Simulation summary

## clean anatase TiO₂(101) surface, ordered monolayer of the phosphonic acid C11H26NO3P (R-PO(OH)2 → RPO3H* + H*, R = 11-aminoundecyl, H* on a surface anion), 3.45 molecules per nm², 2 per cell
r2SCAN+rVV10 on rev-vdW-DF2 geometries results
remark: this kind of calculation missed its lab check; such changes were mostly too negative
surface-dipole contribution to the work function change on coating (vacuum-level step, no band bending): -1.23 eV

## unfunctionalized MgO(100), ordered monolayer of the carboxylic acid C11H5F17O2 (R-COOH → RCOO* + H*, R = 1H,1H,2H,2H-perfluorodecyl, H* on a surface anion), 3.79 molecules per nm², 2 per cell
rev-vdW-DF2 results
remark: this kind of calculation missed its lab check; such changes were mostly too negative
surface-dipole contribution to the work function change on coating (vacuum-level step, no band bending): 2.83 eV

## unfunctionalized TiN(100), ordered monolayer of the carboxylic acid C7HF5O2 (R-COOH → RCOO* + ½ H2, R = pentafluorophenyl), 3.74 molecules per nm², 2 per cell
r2SCAN+rVV10 on rev-vdW-DF2 geometries results
remark: this kind of calculation missed its lab check; such changes were mostly too negative
work function difference (coated minus uncoated): 1.79 eV

## bare RuAl(110), ordered monolayer of the carboxylic acid C3H6O2 (R-COOH → RCOO* + ½ H2, R = ethyl), 3.99 molecules per nm², 1 per cell
optB88-vdW on rev-vdW-DF2 geometries results
remark: this kind of calculation missed its lab check; r2SCAN+rVV10's magnetism here may be an artefact; such changes were mostly too negative; noisy by about 0.05 eV
work function difference (coated minus uncoated): -1.14 eV

## pristine (010) surface of β-Ga₂O₃, ordered monolayer of the amine C8H19N (R-NH2 → RNH2*, R = octyl), 2.91 molecules per nm², 2 per cell
BEEF-vdW on rev-vdW-DF2 geometries results
remark: this kind of calculation missed its lab check; such changes were mostly too negative; includes a rearrangement of the surface
surface-dipole contribution to the work function change on coating (vacuum-level step, no band bending): -1.64 eV

## bare Co(0001), ordered monolayer of the phosphonic acid C18H39O3P (R-PO(OH)2 → RPO3H* + ½ H2, R = octadecyl), 3.17 molecules per nm², 1 per cell
rev-vdW-DF2 results
remark: this kind of calculation missed its lab check; such changes were mostly too negative
work function difference (coated minus uncoated): -1.09 eV

## bare Rh(111) surface, ordered monolayer of the alcohol C4H10O (R-OH → RO* + ½ H2, R = butyl), 5.36 molecules per nm², 1 per cell
r2SCAN+rVV10 on rev-vdW-DF2 geometries results
remark: this kind of calculation missed its lab check; such changes were mostly too negative
work function difference (coated minus uncoated): -1.55 eV

## uncoated rutile-phase GeO₂(110), ordered monolayer of the carboxylic acid C19H38O2 (R-COOH → RCOO* + H*, R = octadecyl, H* on a surface anion), 4.2 molecules per nm², 3 per cell
r2SCAN+rVV10 on rev-vdW-DF2 geometries results
remark: this kind of calculation missed its lab check; sensitive to the slab's thickness; such changes were mostly too negative
surface-dipole contribution to the work function change on coating (vacuum-level step, no band bending): -1.74 eV

## bare AlN(10-10), ordered monolayer of the amine C8H19N (R-NH2 → RNH2*, R = octyl), 3.24 molecules per nm², 1 per cell
rev-vdW-DF2 results
remark: this kind of calculation missed its lab check; such changes were mostly too negative; protons moved, so the layer isn't quite the equation's product
surface-dipole contribution to the work function change on coating (vacuum-level step, no band bending): -0.36 eV

## bare tetragonal SrTiO3(001), SrO-ended, ordered monolayer of the sulfonic acid C18H38O3S (R-SO3H → RSO3* + H*, R = octadecyl, H* on a surface anion), 4.95 molecules per nm², 3 per cell
rev-vdW-DF2 results
remark: this kind of calculation missed its lab check; such changes were mostly too negative
surface-dipole contribution to the work function change on coating (vacuum-level step, no band bending): 1.95 eV

## bare monoclinic ZrO2(-111), ordered monolayer of the phosphonic acid C12H11O3P (R-PO(OH)2 → RPO3H* + H*, R = biphenyl-4-yl, H* on a surface anion), 4.51 molecules per nm², 2 per cell
rev-vdW-DF2 results
remark: this kind of calculation missed its lab check; such changes were mostly too negative; a proton has passed between the heads, so the equation gives their average form
surface-dipole contribution to the work function change on coating (vacuum-level step, no band bending): -1.36 eV

## bare Pt(111) surface, ordered monolayer of the phosphonic acid C7H9O3P (R-PO(OH)2 → RPO3H* + ½ H2, R = benzyl), 5 molecules per nm², 2 per cell
optB88-vdW on rev-vdW-DF2 geometries results
remark: this kind of calculation missed its lab check; such changes were mostly too negative; noisy by about 0.05 eV
work function difference (coated minus uncoated): -1.87 eV

## unfunctionalized NiAl(110), ordered monolayer of the carboxylic acid C13H26O2 (R-COOH → RCOO* + ½ H2, R = dodecyl), 4.33 molecules per nm², 1 per cell
r2SCAN+rVV10 on rev-vdW-DF2 geometries results
remark: this kind of calculation missed its lab check; such changes were mostly too negative
work function difference (coated minus uncoated): -1.98 eV

## bare Au(111) surface, ordered monolayer of the sulfonic acid C6H6O3S (R-SO3H → RSO3* + ½ H2, R = phenyl), 4.58 molecules per nm², 2 per cell
optB88-vdW on rev-vdW-DF2 geometries results
remark: this kind of calculation missed its lab check; such changes were mostly too negative; noisy by about 0.05 eV; without the herringbone reconstruction
work function difference (coated minus uncoated): -1.60 eV

## bare Ta(110), ordered monolayer of the alcohol C12H26O (R-OH → RO* + ½ H2, R = dodecyl), 5.21 molecules per nm², 2 per cell
optB88-vdW on rev-vdW-DF2 geometries results
remark: this kind of calculation missed its lab check; such changes were mostly too negative; noisy by about 0.05 eV
work function difference (coated minus uncoated): -2.51 eV

## bare Cu(110) surface, ordered monolayer of the amine C4H11N (R-NH2 → RNH2*, R = butyl), 3.72 molecules per nm², 1 per cell
BEEF-vdW on rev-vdW-DF2 geometries results
remark: this kind of calculation missed its lab check; such changes were mostly too negative; a thicker slab binds a little more weakly
work function difference (coated minus uncoated): -2.04 eV

## bare Ir(111) surface, ordered monolayer of the carboxylic acid C13H10O2 (R-COOH → RCOO* + ½ H2, R = biphenyl-4-yl), 4.49 molecules per nm², 2 per cell
rev-vdW-DF2 results
remark: this kind of calculation missed its lab check; such changes were mostly too negative
work function difference (coated minus uncoated): -2.47 eV

## bare Nb(110) surface, ordered monolayer of the carboxylic acid C13H26O2 (R-COOH → RCOO* + ½ H2, R = dodecyl), 3.72 molecules per nm², 2 per cell
r2SCAN+rVV10 on rev-vdW-DF2 geometries results
remark: this kind of calculation missed its lab check; such changes were mostly too negative; a carboxylate has bent over, and binds through its carbon too
work function difference (coated minus uncoated): -1.17 eV

## bare GaN(10-10), ordered monolayer of the carboxylic acid C12H22O2 (R-COOH → RCOO* + H*, R = undec-10-enyl, H* on a surface anion), 2.43 molecules per nm², 2 per cell
r2SCAN+rVV10 on rev-vdW-DF2 geometries results
remark: this kind of calculation missed its lab check; such changes were mostly too negative
surface-dipole contribution to the work function change on coating (vacuum-level step, no band bending): -1.11 eV